First-principles data

Calculations on Cu3 P1 S1 Se3 [Pmn2$_{1}$, No. 31] with r²SCAN+D3 yield a total magnetic moment per atom of 0.00 μ_B/atom.

Calculations on Cs2Te [Pbcm] with r²SCAN yield a total magnetic moment per atom of 0.00 μ_B/atom.

With r²SCAN, we obtain for Gd2 N5 Nb3 [P6$_{3}$/mmc, No. 194] a total magnetic moment per atom of 1.40 μ_B/atom.

Calculations on Al1 In1 Te2 [I4/mcm, No. 140] with r²SCAN+rVV10 yield a total magnetic moment per atom of 0.00 μ_B/atom.

Calculations on CaO2H2 [P63mc] with GGA-PBE yield a total magnetic moment per atom of 0.00 μ_B/atom.

Calculations on L10 PdCd with BEEF-vdW yield a total magnetic moment per atom of 0.00 μ_B/atom.

Calculations on Sb1 Si9 [R3m, No. 160] with r²SCAN+rVV10 yield a total magnetic moment per atom of 0.00 μ_B/atom.

Calculations on Ba2 Co2 O5 [Cc, No. 9] with r²SCAN+U yield a total magnetic moment per atom of 0.00 μ_B/atom.